amorphous indium gallium oxide with an atomic In:Ga ratio of 2:1, O atom (bonded to 3 In; 2.71 Å from the defect) at an O vacancy (charge +2; the missing O was bonded to 3 In; nearest metals In at 2.2 Å, In at 2.3 Å, In at 2.5 Å, In at 3.4 Å and In at 3.4 Å) by r2SCAN (remark: not checked against measurements; a learned potential made the glass; without the cell's charged background, about 0.2 eV higher per unit of positive charge; with the core hole its sign may differ) => O 1s binding energy shift in the initial-state approximation, relative to the O mean in the pristine film 0.36 eV, initial-state contribution to the O 1s binding energy shift, referenced to the same atom with no defect present 0.43 eV
amorphous indium zinc oxide with an atomic In:Zn ratio of 2:1, O atom (of a hydroxyl; neighbours In at 2.18 Å (which has 5 O), In at 2.22 Å (4 O), In at 2.59 Å (6 O); H at 0.991 Å; 0.99 Å from the defect) at an O vacancy holding two H (charge +2; as one H on metal and a hydroxyl; the missing O was bonded to 4 In; nearest metals In at 1.9 Å, In at 2.4 Å, In at 2.5 Å, In at 2.9 Å and Zn at 3.5 Å) by r2SCAN (remark: not checked against measurements; a learned potential made the glass; without the cell's charged background, about 0.2 eV higher per unit of positive charge; with the core hole its sign may differ) => O 1s binding energy shift in the initial-state approximation, relative to the O mean in the pristine film 0.84 eV, initial-state contribution to the O 1s binding energy shift, referenced to the same atom with no defect present 1.67 eV
amorphous 4:2:3 indium-gallium-zinc oxide, O atom (bonded to 1 In and 2 Ga; 2.92 Å from the defect) at an O vacancy holding one H (charge -1; as H on metal; the missing O was bonded to 2 In and 2 Zn; nearest metals In at 1.7 Å, In at 2.1 Å, Zn at 2.3 Å, Zn at 2.3 Å and In at 3.2 Å) by r2SCAN (remark: not checked against measurements; a learned potential made the glass; metals trap two of the electrons, and in HSE06 such forms are almost never as stable as charge +1; without the cell's charged background, about 0.2 eV higher per unit of positive charge; with the core hole its sign may differ) => O 1s binding energy shift in the initial-state approximation, relative to the O mean in the pristine film 0.04 eV, initial-state contribution to the O 1s binding energy shift, referenced to the same atom with no defect present -0.33 eV
amorphous gallium zinc oxide with an atomic Ga:Zn ratio of 1:1, O atom (of a hydroxyl; neighbours Zn at 1.99 Å (which has 4 O), Zn at 2.03 Å (4 O), Zn at 2.10 Å (4 O); H at 1.007 Å; 1.01 Å from the defect) at interstitial H (charge -1; as a hydroxyl; nearest metals Zn at 2.4 Å, Zn at 2.4 Å, Zn at 2.5 Å, Zn at 2.6 Å and Ga at 2.7 Å) by r2SCAN (remark: not checked against measurements; a learned potential made the glass; metals trap two of the electrons; includes a lasting rearrangement of the glass; without the cell's charged background, about 0.2 eV higher per unit of positive charge; with the core hole its sign may differ) => O 1s binding energy shift in the initial-state approximation, relative to the O mean in the pristine film 0.51 eV, initial-state contribution to the O 1s binding energy shift, referenced to the same atom with no defect present 1.01 eV
amorphous 1:3:6 indium-gallium-zinc oxide, O atom (bonded to 1 In, 1 Ga and 2 Zn; 2.90 Å from the defect) at two interstitial H from a split H2 (charge 0; as one H on metal and a hydroxyl; the metals nearest to either H are Zn at 1.7 Å, Zn at 1.8 Å, Ga at 2.3 Å, Zn at 2.5 Å and In at 2.7 Å) by r2SCAN (remark: not checked against measurements; a learned potential made the glass; with the core hole its sign may differ) => O 1s binding energy shift in the initial-state approximation, relative to the O mean in the pristine film -0.15 eV, initial-state contribution to the O 1s binding energy shift, referenced to the same atom with no defect present -0.07 eV
amorphous 2:1:2 indium-gallium-zinc oxide, O atom (bonded to 2 In, 1 Ga and 1 Zn; 3.06 Å from the defect) at an O vacancy with one H 2.2 Å away (charge -1; as H on metal; the missing O was bonded to 3 In and 1 Ga; the metals nearest to the vacant site are Ga at 1.6 Å, In at 2.2 Å, In at 2.5 Å, In at 2.5 Å and Ga at 3.4 Å) by r2SCAN (remark: not checked against measurements; a learned potential made the glass; it may ionize in a larger cell; metals trap two of the electrons, and in HSE06 such forms are almost never as stable as charge +1; without the cell's charged background, about 0.2 eV higher per unit of positive charge; with the core hole its sign may differ) => O 1s binding energy shift in the initial-state approximation, relative to the O mean in the pristine film -0.06 eV, initial-state contribution to the O 1s binding energy shift, referenced to the same atom with no defect present -0.01 eV
amorphous indium zinc oxide with an atomic In:Zn ratio of 1:2, O atom (bonded to 2 In and 2 Zn; 3.83 Å from the defect) at interstitial H (charge -1; as a hydroxyl; nearest metals Zn at 2.7 Å, In at 2.7 Å, Zn at 2.8 Å, Zn at 3.1 Å and Zn at 3.1 Å) by r2SCAN (remark: not checked against measurements; a learned potential made the glass; it may ionize in a larger cell; metals trap two of the electrons, and in HSE06 such forms are almost never as stable as charge +1; includes a lasting rearrangement of the glass; without the cell's charged background, about 0.2 eV higher per unit of positive charge; with the core hole its sign may differ) => O 1s binding energy shift in the initial-state approximation, relative to the O mean in the pristine film -0.40 eV, initial-state contribution to the O 1s binding energy shift, referenced to the same atom with no defect present -0.45 eV
amorphous indium gallium oxide with an atomic In:Ga ratio of 1:5, O atom (bonded to 1 In and 2 Ga; 3.02 Å from the defect) at interstitial H (charge -1; as H on metal; nearest metals Ga at 1.5 Å, Ga at 2.7 Å, Ga at 2.8 Å, Ga at 2.9 Å and Ga at 3.1 Å) by r2SCAN (remark: not checked against measurements; a learned potential made the glass; usually not the lowest form at this charge; without the cell's charged background, about 0.2 eV higher per unit of positive charge; with the core hole its sign may differ) => O 1s binding energy shift in the initial-state approximation, relative to the O mean in the pristine film -0.01 eV, initial-state contribution to the O 1s binding energy shift, referenced to the same atom with no defect present 0.00 eV